Calculated properties

- hydroxylated monoclinic ZrO2(-111), with 4.5 bridging OH per nm², Pt atom (bonded to 8 C) of intact adsorbed Pt(MeCp)Me3, coverage 0.75 per nm²: r2SCAN ΔSCF on r2SCAN+rVV10 geometries (remark: its lab check passed, but had no case like this; its calibration, in a metal, may not carry over; less sure for a transition metal in a compound) E_B(Pt 4f7/2) (adsorbate-free surface E_vac = 0, calibrated to one experimental line) 78.37 eV
- Si-Si scission of SiH₂(NH₂)-SiH₃ by OH⁻, aqueous phase, Si-rich SiN_x cluster model, plus 3 explicit H2O, etchant conc. 1 M, proceeding associatively: PBE0-D3(BJ)/SMD//B3LYP-D4 (remark: this method missed its lab check; the change with temperature is unreliable) log₁₀(k_TST/s⁻¹) per bond (80 °C, [etchant] = 1 M) 5.8
- reaction iPr-dad* → 2 CH3CH(CH3)NCH* on Al-terminated NiAl(100), iPr-dad: 1,4-diisopropyl-1,4-diazabutadiene: harmonic transition-state theory on optB88-vdW//rev-vdW-DF2 (remark: the same calculation in rev-vdW-DF2 missed its lab check on barriers) log10 of the rate constant of the forward reaction in s⁻¹ at 200 °C 5.2, log10 of the rate constant of the forward reaction in s⁻¹ at 300 °C 6.6, log10 of the rate constant of the forward reaction in s⁻¹ at 400 °C 7.6, log10 of the backward rate constant in site⁻¹ s⁻¹ at 300 °C and unit coverages -2.7, log10 of the reactive sticking coefficient at 300 °C 0.0
- am-Ga₂O₃, Ga atom (neighbours O at 1.80, 1.82, 1.85 and 1.92 Å; nearest metal Ga at 2.93 Å; 2.25 Å from the defect) at an O vacancy with one H 2.1 Å away (charge 0; as H on metal; the missing O was bonded to 3 Ga; the metals nearest to the vacant site are Ga at 1.1 Å, Ga at 1.8 Å, Ga at 3.0 Å, Ga at 3.5 Å and Ga at 3.7 Å): LAK on r2SCAN geometries (remark: not checked against measurements; a learned potential made the glass; the isotropic part lacks core polarization; this form is never the stable one in HSE06) isotropic hyperfine parameter for ⁶⁹Ga -26.2 MHz, ⁶⁹Ga principal HFCC (smallest in magnitude) -23.1 MHz, principal ⁶⁹Ga hyperfine coupling constant of intermediate magnitude -27.5 MHz, ⁶⁹Ga hyperfine coupling A_zz (largest-magnitude principal value) -27.9 MHz